First-principles data

According to r²SCAN, Li2MgSiS4 (I-42m) has an attenuation length at a wavelength of 30.4 nm from time-dependent DFT of 450.0 nm, an attenuation length at a wavelength of 58.4 nm from time-dependent DFT of 24.6 nm, a TDDFT reflectance at 30.4 nm of 0.14 %, a TDDFT reflectance at 58.4 nm of 6.4 % and an absorption length ratio L_abs(30.4 nm)/L_abs(58.4 nm) of 18.3.
At the LDA level, trigonal beryllium phosphide BeP8 (P-31m, No. 162) shows an attenuation length at a wavelength of 30.4 nm from time-dependent DFT of 242.4 nm, an attenuation length at a wavelength of 58.4 nm from time-dependent DFT of 20.2 nm, a TDDFT reflectance at 30.4 nm of 0.45 %, a TDDFT reflectance at 58.4 nm of 23.3 % and an absorption length ratio L_abs(30.4 nm)/L_abs(58.4 nm) of 12.0.